Simulation summary

r2SCAN on r2SCAN+rVV10 geometries run on free-standing (001) slab of nonpolar orthorhombic (Pbcn) ZrO2 with 6 cation layers, 1 adsorbed H2O per face per 28 Å² surface unit cell, indices based on a 5.0 × 5.6 × 5.2 Å unit cell (remark: the same calculation in r2SCAN+rVV10 missed its lab check; the Pbcn crystal isn't quite a minimum; it may have no barrier to the lower form; rough, as the bare film leaves this phase; only metastable) finished: integral adsorption energy per H2O, starting from the uncovered film (negative for exothermic uptake) = -1.349 eV
r2SCAN on r2SCAN+rVV10 geometries run on T-phase (P42/nmc) Hf0.5Zr0.5O2 (110) film with 4 layers of metal ions and vacuum on both sides, hkl relative to a 3.6 Å × 3.6 Å × 5.2 Å cell, alternating Hf and Zr cation planes, each surface covered with 2 H2O per 26 Å² cell (remark: the same calculation in r2SCAN+rVV10 missed its lab check; the bare film was held to its symmetry) finished: integral adsorption energy per H2O, starting from the uncovered film (negative for exothermic uptake) = -1.968 eV
PBEsol on r2SCAN+rVV10 geometries run on a free-standing (101) film of 8 cation layers cut from polar orthorhombic (Pca21) HfO2, polar axis c, in-plane lattice relaxed, with areas as cut, with 1 × (OH⁻ added on the positive face and H⁺ added on the negative face) per 36 Å² cell (remark: not checked against measurements; rough, as the bare film leaves this phase) finished: E(products) − E(reactants) per pair of charges put on the faces when the bare slab takes up H2O = 0.139 eV